{"compound": "monoclinic hafnium oxide", "space_group": "P2₁/c", "system": "vacancy–W complex (V(Hf)–W(Hf)), charge -3, spin 1/2, about C1 symmetry", "method": "HSE06", "net spin on all the Hf atoms [electrons]": 0.04, "net spin on all the O atoms [electrons]": 0.23, "net spin on all the W atoms [electrons]": 0.73}